{"compound": "HfO2(-111) (monoclinic, hydroxylated, terminal OH 2.3/nm², bridging OH 2.3/nm²)", "system": "MoO2Cl2 adsorbed on a full inhibitor layer of butanethiol (bound by BuSH + OH* → C4H9S* + H2O; 3.8 per nm²), less one molecule per cell,, 1.31 nm² slab cell, gas phase at 10 Pa", "method": "transition-state theory on HSE06-D3(BJ)//r²SCAN+rVV10", "remark": "not checked against measurements; with estimated vibrations", "log10 of the equilibrium fractional coverage of the molecular (non-dissociated) precursor state at 400 °C, ignoring its reactions": 0.0}
{"compound": "bare copper(100)", "system": "MoCl5 adsorbed, 1.01 nm² slab cell, gas phase at 10 Pa", "method": "transition-state theory on r²SCAN+rVV10", "log10 of the equilibrium fractional coverage of the molecular (non-dissociated) precursor state at 250 °C, ignoring its reactions": 0.0}
{"compound": "bare tungsten(110)", "system": "tetrakis(dimethylamido)molybdenum adsorbed on a full inhibitor layer of aniline (bound by aniline → C6H6N* + ½ H2; 2.7 per nm²), 1.48 nm² slab cell, gas phase at 10 Pa", "method": "transition-state theory on r²SCAN+rVV10", "remark": "not checked against measurements; with estimated vibrations", "log10 of the equilibrium fractional coverage of the molecular (non-dissociated) precursor state at 250 °C, ignoring its reactions": -7.7}
{"compound": "clean TiN(100) surface", "system": "MoCl5 adsorbed on a full inhibitor layer of methanesulfonic acid (bound by MeSO3H → CH3SO3* + ½ H2; 5.6 per nm²), 1.78 nm² slab cell, gas phase at 10 Pa", "method": "transition-state theory on optB88-vdW//r²SCAN+rVV10", "remark": "not checked against measurements; the adsorbed precursor is ionized, so this holds only at about one per cell; with estimated vibrations", "log10 of the equilibrium fractional coverage of the molecular (non-dissociated) precursor state at 400 °C, ignoring its reactions": -6.1}
{"compound": "bare ruthenium(0001)", "system": "bis(ethylcyclopentadienyl)ruthenium adsorbed on a full inhibitor layer of benzenethiol (bound by PhSH → C6H5S* + ½ H2; 1.9 per nm²), less one molecule per cell,, 1.57 nm² slab cell, gas phase at 10 Pa", "method": "transition-state theory on r²SCAN+rVV10", "remark": "not checked against measurements; the inhibitors move aside, over an unknown barrier; with estimated vibrations", "log10 of the equilibrium fractional coverage of the molecular (non-dissociated) precursor state at 250 °C, ignoring its reactions": 0.0}
{"compound": "amorphous SiO2 surface bearing 4.1 OH groups per nm²", "system": "H2 adsorbed on a full inhibitor layer of (dimethylamino)dimethyl(octyl)silane (bound by SiMe2(nOct)(NMe2) + H* → SiC10H23* + C2H7N; 2.8 per nm²), 1.45 nm² slab cell, gas phase at 10 Pa", "method": "transition-state theory on ωB97M-V//r²SCAN+rVV10", "remark": "r2SCAN+rVV10 missed its lab check on layers' densities and losses; one patch of a glass that a learned potential made; the reference surface relaxed to a lower form; the slab has a lower form", "log10 of the equilibrium fractional coverage of the molecular (non-dissociated) precursor state at 250 °C, ignoring its reactions": -8.2}
{"compound": "Si(100)-(2×1):NH2,H (one pair per dimer, NH2 confined to one side of the dimer row)", "system": "RuO4 adsorbed, 1.18 nm² slab cell, gas phase at 10 Pa", "method": "transition-state theory on HSE06-D3(BJ)//r²SCAN+rVV10", "remark": "not checked against measurements; a lower, reacted state exists; an electron probably moves on adsorption; its electronic state is in doubt", "log10 of the equilibrium fractional coverage of the molecular (non-dissociated) precursor state at 250 °C, ignoring its reactions": -5.3}
{"compound": "bare molybdenum(110)", "system": "tricarbonyl(trimethylenemethane)ruthenium adsorbed on a full inhibitor layer of acetylacetone (enol) (bound by Hacac → C5H7O2* + ½ H2; 3.3 per nm²), less one molecule per cell,, 1.54 nm² slab cell, gas phase at 10 Pa", "method": "transition-state theory on rev-vdW-DF2//r²SCAN+rVV10", "remark": "not checked against measurements; it binds more strongly between the inhibitors; rates may be too high at low temperature; with estimated vibrations", "log10 of the equilibrium fractional coverage of the molecular (non-dissociated) precursor state at 250 °C, ignoring its reactions": -10.1}
{"compound": "amorphous Si3N4 with 4.3 NH2 and 4.3 NH per nm², carrying the product of N-H* + Ru(acac)3 → N-Ru(acac)2* + Hacac", "system": "H2 adsorbed, 2.33 nm² slab cell, gas phase at 10 Pa", "method": "transition-state theory on rev-vdW-DF2//r²SCAN+rVV10", "remark": "not checked against measurements; one patch of a glass that a learned potential made; the slab has a lower form", "log10 of the equilibrium fractional coverage of the molecular (non-dissociated) precursor state at 250 °C, ignoring its reactions": -7.7}